compound, symmetry, functional, remark, result, observed
Sr3Ga2O5Se, P4/mmm, r2SCAN meta-GGA, -, volume 15.1 Å³ per atom, -
InSnO2(BO3), Cmc21, r2SCAN meta-GGA, -, density 5.80 g/cm³; energy above competing phases 164 meV/atom; cohesive energy 5.22 eV/atom, -
Rh2In2Sn, P3m1, r2SCAN meta-GGA, -, density 9.60 g/cm³; energy above competing phases 7 meV/atom; cohesive energy 4.24 eV/atom; states at Fermi level 0.41 per eV per atom, -
Cd center in Al18Ga12In6N36, -, VASP (PBE), -, level above the valence edge 0.3968 eV; log10 of the hole capture coefficient -7.08 cm³/s; DLTS peak temperature 205 K; luminescence energy 2.94 eV, -
ThRu2Si2, I4/mmm, GGA-PBE, -, formation energy -0.93 eV per atom, -
TmCuS2, P2/m, r2SCAN meta-GGA, 4f levels left out, computed least direct gap 1.80 eV, -
InAsO4 (indium(III) arsenate), Pnma, r2SCAN meta-GGA, -, formation energy -1.59 eV per atom, "InAsO4 (phase not stated): formation enthalpy = -233.8 kcal/mol, or -1.69 eV/atom (298 K)"
moncheite (platinum ditelluride), -, optB86b-vdW, -, formation energy -0.38 eV per atom, formation enthalpy = -0.202 eV/atom (298 K)
Sc4O4SeS, P2/m, r2SCAN+rVV10, -, density 4.27 g/cm³; energy above competing phases 14 meV/atom; cohesive energy 6.73 eV/atom, -
"InSe: monolayer InSe with 2 O added and 1 Se removed, structure a2ad58", -, r2SCAN meta-GGA, -, energy from the start -1.64 eV, -
Sr4AsCl5, Immm, r2SCAN+rVV10, -, formation energy -2.53 eV per atom, -
Pd2Pt3Ga, C2/m, r2SCAN meta-GGA, -, surface energy of the lowest termination of the easiest face 1.30 J/m², -
matlockite-type barium chloride fluoride, P4/nmm, r2SCAN meta-GGA, -, computed least direct gap 5.96 eV, -
CsAlO2 (cesium aluminate), Fd-3m, r2SCAN meta-GGA, -, electronic permittivity by r2SCAN 3.08, -
NiAs-type vanadium phosphide, -, r2SCAN meta-GGA, -, largest atomic moment 1.14 μB; magnetisation 0.00 T; size of the spin polarisation at Fermi level 0.0 %; lead of parallel spins over the best other order -61 meV per magnetic atom, -
BeAl3As3I2(010) slab, C2221, "DD-RSH-CAM, with the vacuum from r2SCAN+rVV10", -, ionisation energy by DD-RSH-CAM 5.74 eV; electron affinity by DD-RSH-CAM 2.88 eV, -
Os3Au/Ru(0001) under −1% strain at 150 °C and 100 Pa, -, our DFT code (PBE), -, lowest exchange energy with the second layer -0.32 eV; barrier of OH + H 0.92 eV; log10 of the cleaning time in seconds 6.41, -
Ca2MnIrSi2, P4/nmm, r2SCAN meta-GGA, -, formation energy -0.70 eV per atom, -
K3LuSi2O7, P63/mmc, r2SCAN meta-GGA, -, formation energy -2.94 eV per atom, -
PtAu5Cd, Cm, r2SCAN meta-GGA, -, formation energy -0.10 eV per atom, -
Al knocked out of GaP at +1.9% strain, -, PBEsol with the dimer method, -, barrier against return 0.491 eV, -
BaAgSF, Cmme, r2SCAN meta-GGA, -, formation energy -2.28 eV per atom, -
CsCu5Se3, Pmma, r2SCAN meta-GGA, -, formation energy -0.42 eV per atom, -
LiYSn, F-43m, GGA-PBE, -, formation energy -0.47 eV per atom, -
hP16-WB3, P63/mmc, r2SCAN meta-GGA, -, volume 9.2 Å³ per atom, -
Ba2FeNbO6 (BFN), Fm-3m, r2SCAN meta-GGA, -, density 6.45 g/cm³; energy above competing phases -26 meV/atom; cohesive energy 6.07 eV/atom, -
Ca2Mg2CuP3, P63/mmc, "the study of doping limits (r2SCAN+rVV10, against HSE06's band edges)", -, p-type doping limit above the valence-band top -0.99 eV; n-type doping limit below the conduction-band bottom 0.30 eV, -
RbTlF2, P4/nmm, r2SCAN+rVV10, -, net magnetic moment 0.00 μB per atom, -
NiTa3S6, P6322, r2SCAN meta-GGA, -, net magnetic moment 0.00 μB per atom, -
Tl2Ti2O7, Fd-3m, r2SCAN+rVV10, -, formation energy -2.16 eV per atom, -
NiPdIn2, Fm-3m, r2SCAN+rVV10, -, volume 16.1 Å³ per atom, -
Hf2Ga3Sb, Cmcm, r2SCAN meta-GGA, -, shear modulus 59 GPa; Young's modulus 150 GPa, -